Calculated properties

The (100) surface of Ga4Al5 in Cmmm (ending in Ga2Al over 3 Al) was studied in r2SCAN meta-GGA, where its surface relaxation Δz of the outer Al atoms (relative to the slab center, outward positive) equals -0.02 Å and its surface relaxation Δz of the outer Ga atoms (relative to the slab center, outward positive) equals -0.12 Å.
Within r²SCAN+rVV10 with HSE06 band edges, the Sn<sub>Cd</sub> defect in SnCdSbP in #9 (remark: further charges may be stable) is found to have a (2+/+) double donor level above the valence band of 0.56 eV and a (2+/+) double donor level below the conduction band of 0.03 eV.
The N<sub>O</sub> defect in Bi<sub>2</sub>SrO<sub>6</sub> in #162 was studied in r²SCAN with HSE06 band edges (remark: further charges may be stable), where its N<sub>unpaired</sub> (q = +3) equals 2 and its N<sub>unpaired</sub> (q = 0) equals 1.
the NdP<sub>5</sub>(110) surface in #11 (outermost layer a half layer of P, subsurface NdP, from the bulk band edges) was studied in HSE06 hybrid DFT (remark: 4f levels left out), where its ionisation energy equals 4.8 eV.
the CoZnF<sub>6</sub>(0001) surface in #148 (outermost layer a half layer of Zn, subsurface 3 F) was studied in r²SCAN+U, where its calculated surface gap equals 1.27 eV.
Within HSE06 hybrid DFT, a V<sub>Zn</sub>-V<sub>Zn</sub> pair in zinc telluride (ZnTe) (remark: v_Zn–v_Zn can rearrange into a lower defect; shallow levels aren't counted) is found to have a lowest stable net charge of -4 e.
B vacancy in CaB4S7 in Pmn21 (site 4b at 0.25 0.17 0.39) was studied in r²SCAN with HSE06 band edges (remark: further charges may be stable), where its E<sub>ZPL</sub> (electron capture, initial charge -2) equals 1.90 eV, its relaxation energy for electron capture in charge state -2 equals 0.45 eV, its mean phonon energy of the q → q − 1 electron-capture transition with q = -2 equals 46 meV, its lower limit on the Huang–Rhys factor for electron capture by a center of charge -2 equals 9.8, its classical energy barrier to non-radiative electron capture by the defect in charge state -2 equals 1.18 eV and its vertical emission energy for radiative electron capture by the -2 state equals 1.45 eV.
the Pd<sub>2</sub>B(100) surface in #58 (outermost layer a half layer of B, subsurface 2 Pd) was studied in r2SCAN meta-GGA, where its surface relaxation Δz of the outer B atoms (relative to the slab center, outward positive) equals -0.56 Å.
Within r2SCAN meta-GGA, a disordered solid solution of Y<sub>0.5</sub>La<sub>0.5</sub>B<sub>6</sub> in #221 is found to have a ΔE<sub>f</sub> of -0.5 eV per atom.
Within r²SCAN+rVV10, the Ge<sub>2</sub>Te<sub>2</sub>S(010) surface in #36 (outermost layer Te, subsurface Ge) is found to have a surface formation energy of 0.4 J m-2.
Within r2SCAN meta-GGA, the PtS-type platinous oxide(100) surface (outermost layer a half layer of PtO<sub>2</sub>, subsurface Pt) is found to have a surface formation energy of 1.3 J m-2.
the WTa<sub>2</sub>(110) surface in #139 (outermost layer WTa2, subsurface WTa2) was studied in r2SCAN meta-GGA, where its scalar surface stress ½ Tr f (positive if tensile) equals 3.4 N/m.